{"formula": "Si dangling bond (two Si and one O back bonds) near the interface of Al-doped HfO2/SiO2/Si(001)", "case": "0.4 Å into the Si from interface 4, the lower (001) face of Si against SiO2, total charge 0, reaction: Si• + H2 → Si-H + H", "xc": "r²SCAN+rVV10", "remark": "one path at one site in one model; the released atom ends up bonded, not free; an end point may not be fully relaxed; the same calculation in HSE06 missed its lab check", "energy of the final state relative to the neutral dangling bond alone and H2 in the gas [eV]": -0.03}